Simulation summary

r2SCAN predicts that In2O3 (Ia-3) doped with niobium to 4.8×10²⁰ cm⁻³ (1.56% of the indium sites) (periodic dopant array (neutral), site among 6 O, lattice not relaxed for doping (undoped r2SCAN), site symmetry 2) (remark: not checked against measurements) has an average bond length around Nb of 2.022 Å, a smallest interatomic separation between Nb and its nearest neighbors (NN) of 1.945 Å, a maximum nearest-neighbour distance of Nb of 2.161 Å, a magnitude of the Nb off-centring from the lattice site of 0.04 Å, an average first-shell distance around the replaced atom in the undoped lattice of 2.189 Å and an average relative change in lattice parameter for an unconstrained cell of 0.120 %.